Computed values

Formula & Symmetry & Functional & Volume [Å³ per atom] \\
\hline
ordered HfS$_{0.5}$Se$_{0.5}$Te & Pm, #6 & r2SCAN+D3(BJ) & 27.3 \\
ordered BeSnP$_{1.5}$As$_{0.5}$ & C2, #5 & r2SCAN & 20.4 \\
Y$_2$Cu$_3$Zn & R-3m, #166 & PBEsol & 16.8 \\
ordered LuScS$_2$Br$_{0.5}$Cl$_{1.5}$ & Fmm2, #42 & HSE06+D3 & 25.9 \\